First-principles data

Task: estimate the DFT-r2SCAN result for Ra2LaTaO6 (C2/m).
Answer: crystal density 8.60 g/cm³, signed distance to the hull of all other phases (positive above) -46 meV/atom and energy of cohesion 6.51 eV per atom

Task: estimate the DFT-HSE06 result for Lu(BF4)F2 (Pbca).
Answer: calculated minimum direct band gap 9.88 eV

Task: estimate the DFT-HSE06 result for NaBeAs (P-6m2).
Answer: calculated minimum direct band gap 2.05 eV

Q: What does DFT-PBEsol give for LiCaGa (Pnma)?
A: The ΔEf is -0.29 eV per atom.

Q: What does DFT-r2SCAN give for ordered GeI0.5Cl1.5 (Pm)?
A: The volume per atom is 35.9 A^3/atom.

Q: What does LDA against the same mixture give for Sr2Pd2GeP (P-6m2) (compare: mixture)?
A: The LDA energy relative to the mixture of competing phases is 48 meV/atom.

Q: What does r2SCAN+D4 give for BiPSe2S2 (P-1)?
A: The lowest optical phonon frequency ω_opt(Γ) is 39 1/cm and the frequency of the highest optical mode at the Γ point (LO–TO splitting included) is 570 1/cm.

Task: estimate the DFT-r2SCAN result for CsPb7 (R-3m).
Answer: rms Fermi velocity 5.64 10⁵ m/s and ωp,mid/ωp,min 5.0

Q: What does DFT-r2SCAN give for ThHf3O8 (P1)?
A: The volume per atom is 12.6 A^3/atom.

Q: What does DFT-PBEsol give for CaRh2Ge2 (I4/mmm)?
A: The electron–phonon coupling constant times mean square phonon energy is 86 meV² and the logarithmic average phonon frequency ω_log is 17.2 meV.

Q: What does DFT-r2SCAN give for Tc2Os7C (P-6m2)?
A: The crystal density is 19.39 g/cm³, the signed distance to the hull of all other phases (positive above) is 49 meV/atom, the energy of cohesion is 7.71 eV per atom and the D(EF) is 0.54 per eV per atom.

Task: estimate the r2SCAN+rVV10 result for K3AuSO4 (P-43m).
Answer: crystal density 3.46 g/cm³, signed distance to the hull of all other phases (positive above) 246 meV/atom and energy of cohesion 3.80 eV per atom

Task: estimate the DFT-PBEsol result for PtCdIn (P4/nmm).
Answer: ρ(300 K) 6.3 micro-ohm cm

Q: What does r2SCAN+rVV10 give for B2 PdAl (Pm-3m)?
A: The energy width ΔE of the transparent range above the lowest plasmon resonance is 0.00 eV, the spectral width of the hyperbolic region is 0.00 eV, the chroma is 48, the L* value is 79, the a* (CIE 1976 L*a*b*) is 29 and the b* component in CIE L*a*b* color space is 38.

Task: estimate the the Bethe-Salpeter equation (on r2SCAN's bands) result for Cs2Al[B(OH)4](OH)4 (P4/n) (gap: G0W0).
Answer: Bethe-Salpeter binding energy Eb of the first singlet exciton 0.945 eV, energy of the first bright exciton relative to the lowest singlet exciton 137 meV, energy difference ΔE between the first non-dark singlet state and the lowest singlet state 137 meV and exciton singlet–triplet splitting 163.7 meV

Q: What does r2SCAN+rVV10, from the Fermi surface give for Nb2Au3Cd2 (I4/mmm)?
A: The average plasma frequency ωp is 5.46 eV.

Q: What does r2SCAN, for the best-conducting or the mean polarisation give for BiReO4 (Cmcm)?
A: The first plasmon energy Ep (best-conducting or mean polarisation) is 2.02 eV.

Q: What does r2SCAN+rVV10 give for ZnIn2Ga2O7 (P6_3/mmc)?
A: The crystal density is 6.37 g/cm³, the signed distance to the hull of all other phases (positive above) is 178 meV/atom, the energy of cohesion is 4.57 eV per atom and the D(EF) is 0.09 per eV per atom.

Q: What does DFT-r2SCAN give for Y4CS3 (I4/mmm)?
A: The ρ(300 K) is 26.2 micro-ohm cm.

Task: estimate the DFT-r2SCAN result for Cs3V5O14 (P31m).
Answer: magnetic moment per atom 0.00 μ_B/atom

Q: What does r2SCAN+rVV10 give for CaCuGa (Pnma)?
A: The crystal density is 5.03 g/cm³, the signed distance to the hull of all other phases (positive above) is -3 meV/atom, the energy of cohesion is 3.51 eV per atom and the D(EF) is 0.40 per eV per atom.

Q: What does DFT-r2SCAN give for CsBrF4 (cesium tetrafluorobromate) (Immm)?
A: The high-frequency dielectric constant ε∞ (r2SCAN) is 2.53.

Task: estimate the optB86b-vdW result for Ca2C2AsN3 (C2).
Answer: crystal density 2.34 g/cm³

Q: What does DFT-r2SCAN give for BaO (barium oxide) (P6_3/mmc)?
A: The high-frequency dielectric constant ε∞ (r2SCAN) is 3.44.
Measurements on BaO (rock-salt, Fm-3m) find an electronic permittivity of 3.8.